Calculated properties

Holes in the valence band of AlFO4Sr3 (No. 140) was studied in r2SCAN + spin-orbit coupling, where its highest power factor normalised by the relaxation time at 300 K equals 18 ×10¹⁰ W/(m K² s), its highest power factor normalised by the relaxation time at 600 K equals 33 ×10¹⁰ W/(m K² s) and its highest power factor normalised by the relaxation time at 900 K equals 37 ×10¹⁰ W/(m K² s).